DFT results

We ran r2SCAN on Fe$_{2}$Na$_{2}$OTe$_{2}$ (space group I4/mmm, #139) and found that its formation energy is -0.83 eV/atom.
We ran HSE06 on Hf$_{4}$C$_{2}$SbP (space group P-6m2, #187) and found that its formation energy is -1.04 eV/atom.
When Ag$_{3}$Ru$_{3}$MoTa (space group P-6m2, #187) is calculated with BLYP (remark: doubtful: it includes the strain energy of another functional's geometry), the formation energy is 0.36 eV/atom.
We ran HSE06 on Ga$_{2}$Mg$_{6}$N (space group Fm-3m, #225) and found that its formation energy is -0.27 eV/atom.
When Nb$_{2}$SrCa$_{3}$O$_{9}$ (space group P-3m1, #164) is calculated with r2SCAN, the formation energy is -3.04 eV/atom.
When La3PdAl3Si2 (space group P-62m) is calculated with r2SCAN, the formation energy is -0.73 eV/atom.
We ran r2SCAN+SOC on BaSr3Cl4Br4 (space group I4mm) and found that its formation energy is -2.71 eV/atom.
When BaIn2Te3Se (space group C2) is calculated with HSE06, the formation energy is -0.99 eV/atom.